First-principles data

formula, space group, case, theory, density of states N(E) averaged over approximately EF ± 0.2 eV [states/eV per atom]
IrSr₃N₃, P6₃/m, "(0001)-oriented surface, 7.9 Å film", SG4, 0.824
In₃Pd₂Mg₂, C2/m, "(100)-oriented surface, 9.1 Å film", optB88-vdW, 0.415